At the GGA-PBEsol level, the band of the C-H stretch of CH3 bonded to N (mixed with the symmetric C-H stretch of CH3 bonded to Si; the 2nd highest in wavenumber of 3 such; one mode per cell) at the reacting site after the step SiMe3(NMe2) → SiMe3* + NMe2* on (-111)-oriented monoclinic HfO2 with a bare surface (cell area 1.3 nm²) (remark: the product may have lower forms) shows an avg. bond length (stretching bonds) of 1.105 angstrom. At the r2SCAN+rVV10 level, the band of the B-Cl stretch of Cl bonded to B (mixed with the Si-B stretch of B bonded to two Cl and Si; one mode per cell) at the reacting site after the step BCl3(g) → BCl2* + Cl* (at the two atoms of one dimer (bare Si and bare Si)) on (2×1) Si(001) with H termination everywhere else (cell area 2.4 nm²) (remark: the product may have lower forms) shows an avg. bond length (stretching bonds) of 1.751 angstrom, a bond-projected interatomic force constant in Cartesian coordinates of 16.9 eV/Å² and a contribution of the assigned motion to the band of 46 %. At the r2SCAN+rVV10 level, the band of the Si-Cl stretch of Cl bonded to Si (mixed with the skeletal bend at SiH bonded to Cl and two O; one mode per cell) at the reacting site after the step O-SiHCl2* + H2O → O-SiHCl(OH)* + HCl (earlier: SiHCl3 binds at O-H and loses Cl as HCl) on amorphous SiO2 surface model (OH coverage = 4.1 nm⁻²) (cell area 1.5 nm²) (remark: one small patch, and a learned potential made the glass; the product may have lower forms) shows an avg. bond length (stretching bonds) of 2.068 angstrom and a bond-projected interatomic force constant in Cartesian coordinates of 12.6 eV/Å². At the rev-vdW-DF2 level, the band of the Si-H stretch of SiH3 bonded to Si (the higher in wavenumber of 2 such; one mode per cell) at the reacting site after the step Si2H6(g) → Si2H5* + H* (at neighbouring atoms of two dimers in one row (bare Ge and bare Ge)) on Ge(001)-2×1 surface without adsorbates (cell area 2.6 nm²) (remark: the product may have lower forms) shows an avg. bond length (stretching bonds) of 1.498 angstrom. According to GGA-PBEsol, the band of the O-H stretch of OH bonded to Hf (one mode per cell) at the reacting site after the step O-HfCl3* + H2O → O-HfCl2(OH)* + HCl (earlier: HfCl4 binds at O-H and loses Cl as HCl) on α-Al2O3(0001) (hydroxylated, bridging OH: 15.3 nm⁻²) (cell area 1.4 nm²) (remark: the product may have lower forms) has an avg. bond length (stretching bonds) of 0.969 angstrom. According to r2SCAN+rVV10, the band of the antisymmetric C-H stretch of CH3 bonded to C (2 modes per cell) at the reacting site after the step EtSH → SEt* + H* (EtSH dissociates at a bond to H) on uncovered (0001) face of ruthenium (cell area 1.0 nm²) (remark: the product may have lower forms) has an avg. bond length (stretching bonds) of 1.093 angstrom, a bond-projected interatomic force constant in Cartesian coordinates of 29.9 eV/Å² and a contribution of the assigned motion to the band of 80 %. At the rev-vdW-DF2 level, the band of the N-H stretch of NH bonded to Al and Hf (one mode per cell) at the reacting site after the step N-H* + Hf(NEtMe)4 → N-Hf(NEtMe)3* + HNEtMe on AlN(10-10), with one NH2 on each top Al and one H on each top N (0.9 nm² cell) (remark: the product may have lower forms) shows an avg. bond length (stretching bonds) of 1.034 angstrom. According to GGA-PBEsol, the band of the symmetric Ge-H stretch of GeH3 bonded to Si (one mode per cell) at the reacting site after the step GeH4(g) → GeH3* + H* (at the two atoms of one dimer (bare Si and bare Si)) on clean Si0.5Ge0.5(001)-2×1 (cell area 2.5 nm²) (remark: the product may have lower forms) has an avg. bond length (stretching bonds) of 1.537 angstrom. At the r2SCAN+rVV10 level, the band of the Si-N stretch of NH bonded to Hf and Si (2 modes per cell) at the reacting site after the step N-H* + Hf(NEtMe)4 → N-Hf(NEtMe)3* + HNEtMe on NH2/NH-terminated β-Si3N4(0001) (6.0 NH2 nm⁻², 6.0 NH nm⁻²) (cell area 1.5 nm²) (remark: the product may have lower forms) shows an avg. bond length (stretching bonds) of 1.704 angstrom, a bond-projected interatomic force constant in Cartesian coordinates of 20.8 eV/Å² and a contribution of the assigned motion to the band of 17 %.